DFT results

Hf5CN4 (R-3m), +2% uniaxial strain along [0001]
functional: PBEsol
density of states N(E) averaged over approximately E_F ± 0.2 eV: 0.282 states/eV per atom
strain energy per atom: 5.029 meV/atom
σ (uniaxial, tension positive): 7.127 GPa

RuRhAl2 (P4/mmm)
functional: PBEsol
density of states N(E) averaged over approximately E_F ± 0.2 eV: 0.405 states/eV per atom
average Fermi velocity: 5.619 10⁵ m/s
isotropically averaged Drude plasma energy: 5.978 eV
in-plane Drude plasma frequency: 6.098 eV
Drude plasma energy ħω_p along the c axis: 5.728 eV
directionally averaged resistivity–mean free path product: 10.69 10⁻¹⁶ Ω m²